Q: What does transition-state theory on r²SCAN+rVV10 give for the etch step (*O)2SiF2 + H2O(g) → (*O)SiF2(OH) + *OH (H2O breaking the Si-O back bond) on α-quartz SiO₂(0001) slab terminated with 9.7 fluorine atoms per nm² (A_cell = 1.44 nm²) (remark: this method missed its lab check on barriers; a higher saddle may lie on the way)?
A: The log10 of the reaction rate per free site in s⁻¹ from the gas phase at 1 Torr and 25 °C is -10.6, the log10 of the reaction rate per free site in s⁻¹ from the gas phase at 1 Torr and 250 °C is -5.3, the log10 of the reaction rate per free site in s⁻¹ from the gas phase at 1 Torr and 600 °C is -2.3, the log10 of the elementary-step rate constant in s⁻¹ from the adsorbed state at T = 25 °C is -6.1, the log10 of the elementary-step rate constant in s⁻¹ from the adsorbed state at T = 250 °C is 1.3 and the log10 of the elementary-step rate constant in s⁻¹ from the adsorbed state at T = 600 °C is 5.2.

Q: What does PBE0-D3(BJ)//ωB97X-D3(BJ) give for the gas-phase dissociative ionization e⁻ + In(hmds) → In + hmds⁺ (rearranged) + 2 e⁻ (hmds: bis(trimethylsilyl)amido) (remark: not checked against measurements)?
A: The thermochemical onset at 0 K is 9.01 eV.

Task: estimate the r²SCAN ΔSCF result for a Zn atom (neighbours O at 1.92, 1.94 and 2.03 Å; H at 1.59 Å; nearest metal Zn at 2.82 Å; 1.59 Å from the defect) at interstitial H (charge -1; as H on metal; nearest metals Zn at 1.6 Å, In at 1.8 Å, Zn at 3.0 Å, Ga at 3.2 Å and In at 3.3 Å) in amorphous InGaZnO₄ quenched at 270 K/ps (remark: not checked against measurements; a learned potential made the glass; usually not the lowest form at this charge; includes a lasting rearrangement of the glass; without the cell's charged background, about 0.2 eV higher per unit of positive charge).
Answer: ΔE_B(Zn 2p) with respect to the pristine-film Zn average -0.68 eV

Task: estimate the binary-encounter-Bethe (BEB) theory on Hartree-Fock orbitals with an ωB97M-V threshold result for gaseous Ru(O2CH) (name: (formato)ruthenium) (remark: not checked against measurements; Hartree-Fock's electronic state may differ from DFT's).
Answer: k_iz (Maxwellian, T_e = 2 eV) 3.8e-16 m³/s, k_iz (Maxwellian, T_e = 3 eV) 2.6e-15 m³/s, k_iz (Maxwellian, T_e = 5 eV) 1.5e-14 m³/s and k_iz (Maxwellian, T_e = 10 eV) 7.4e-14 m³/s